Relaxed structures from a DFT study of one impact of a neutral 50 eV Ar atom on β-Si3N4(0001) with 6.0 Si-H and 6.0 NH per nm²; incident along the normal, on a line that passes 0.10 Å from H 0.6 Å above the top and 0.53 Å from N 0.2 Å below the top

They can include metastable forms, forms that only their symmetry keeps from distorting, and reference structures, such as a clean host or a free molecule. Many lattices were held, and may come from another functional. Learned potentials proposed many of the starting structures, and made any amorphous part.

A slab after an impact (35 H, 60 N and 45 Si atoms, net moment 1 μB), relaxed in r2SCAN with the first 60 atoms held:
140
Lattice="-6.5791 11.3953 0 -13.1581 0 0 0 0 22.2" pbc="T T F"
H -2.251 0.976 2
H -6.299 1.361 2
H -11.187 1.461 2
H -8.83 4.775 2
H -12.878 5.159 2
H -4.608 5.26 2
H -15.409 8.573 2
H -6.299 8.957 2
H -11.187 9.058 2
H -8.612 1.866 2.36
H -13.816 2.727 2.36
H -3.89 3.005 2.359
H -15.191 5.664 2.36
H -7.236 6.525 2.36
H -10.469 6.803 2.359
H -8.612 9.463 2.36
H -13.816 10.323 2.36
H -17.048 10.602 2.359
N -4.386 0 3.197
Si -2.672 0.212 3.197
Si -5.427 1.379 3.197
Si -11.638 2.207 3.197
N -13.362 2.392 3.197
N -8.549 2.426 3.197
N -4.406 2.779 3.197
N -10.965 3.798 3.197
Si -9.251 4.011 3.197
Si -12.006 5.177 3.197
Si -5.059 6.006 3.197
N -15.128 6.225 3.197
N -6.782 6.191 3.197
N -10.985 6.577 3.197
N -4.386 7.597 3.197
Si -15.83 7.809 3.197
Si -5.427 8.975 3.197
Si -11.638 9.804 3.197
N -13.362 9.989 3.197
N -8.549 10.023 3.197
N -17.564 10.375 3.197
N -8.772 0 4.649
N -2.173 1.02 4.649
N -11.188 1.372 4.649
N -6.376 1.406 4.649
Si -8.099 1.591 4.649
Si -14.31 2.42 4.649
Si -3.908 3.586 4.649
N -2.193 3.799 4.649
N -8.752 4.818 4.649
N -12.955 5.205 4.649
N -4.609 5.171 4.649
Si -14.678 5.389 4.649
Si -7.731 6.218 4.649
Si -10.487 7.384 4.649
N -8.772 7.597 4.649
N -15.331 8.617 4.649
N -11.188 8.969 4.649
N -6.376 9.003 4.649
Si -8.099 9.188 4.649
Si -14.31 10.017 4.649
Si -17.066 11.183 4.649
Si -2.669 0.213 6.094
Si -5.41 1.375 6.088
Si -11.653 2.218 6.097
N -13.377 2.4 6.105
N -8.501 2.418 6.128
N -4.376 2.763 6.091
N -10.937 3.796 6.128
Si -9.216 4.004 6.112
Si -11.99 5.172 6.089
Si -5.076 5.968 6.131
N -15.101 6.223 6.108
N -6.804 6.171 6.108
N -10.994 6.586 6.093
N -4.395 7.55 6.136
Si -15.845 7.8 6.093
Si -5.441 8.92 6.129
Si -11.657 9.804 6.096
N -13.388 9.986 6.116
N -8.525 10.037 6.093
N -17.575 10.296 6.072
N -10.963 11.386 6.113
Si -10.27 0.117 7.037
N -2.19 1.022 7.544
N -6.325 1.395 7.55
N -12.921 5.16 7.537
Si -10.521 7.402 7.549
N -15.423 8.66 7.534
N -11.205 8.982 7.537
Si -8.11 9.203 7.544
N -11.271 1.38 7.584
Si -8.02 1.617 7.604
Si -14.302 2.401 7.582
Si -3.873 3.545 7.552
N -8.72 4.817 7.576
N -4.568 5.118 7.552
Si -14.631 5.397 7.564
Si -7.77 6.264 7.568
N -8.821 7.632 7.569
N -6.394 8.908 7.575
Si -14.321 9.988 7.59
N -15.322 3.8 7.688
N -8.731 0.013 7.774
N -15.034 6.357 8.931
N -11.008 6.517 8.94
N -8.559 10.073 8.949
Si -2.676 0.238 9.017
Si -5.427 1.329 9.027
N -13.32 2.374 8.994
N -8.519 2.503 8.985
N -4.411 2.705 8.958
Si -9.26 4.051 9.038
Si -12.014 5.131 9.011
N -6.897 6.611 9.033
Si -15.862 7.862 9.002
Si -5.947 8.099 9.047
Si -11.6 9.772 9.024
N -13.307 9.928 8.972
Si -11.622 2.17 9.068
N -10.957 3.769 9.2
Si -4.621 5.714 9.184
N -4.365 7.438 9.179
N -10.958 11.369 9.175
H -8.659 1.904 9.796
H -13.796 2.739 9.815
H -3.844 2.897 9.779
H -14.902 5.872 9.814
H -10.48 6.756 9.775
H -8.557 9.519 9.802
H -13.78 10.231 9.82
N -6.192 5.644 9.866
H -6.742 4.806 10.018
H -3.726 4.987 10.098
H -2.205 1.012 10.184
H -11.17 1.325 10.199
H -6.351 1.365 10.181
H -8.784 4.847 10.192
H -12.931 5.162 10.173
H -15.452 8.681 10.162
H -11.153 8.962 10.177
H -6.251 8.966 10.205
